First-principles data

At the PET-MAD-S 1.6 (machine-learned potential) level, an YMg$_2$ Laves phase(10$\bar{1}$0) slab (t$_{film}$ = 15.6 Å) shows a γ$_{surf}$ of 1.0 J/m².
At the LDA level, a Li$_2$Si(11$\bar{2}$0) slab [R$\bar{3}$m] (t$_{film}$ = 8.6 Å) (remark: doubtful: it includes the strain energy of another functional's geometry) shows a γ$_{surf}$ of 0.7 J/m².